First-principles data

Compound & Symmetry & Theory & Lowest q = 0 optical phonon frequency ν_opt (minus sign if imaginary) [cm^-1] \\
\hline
InMn2Rh3 & P4/mmm, #123 & PET-OMat-S (machine-learned potential) & 98.91 \\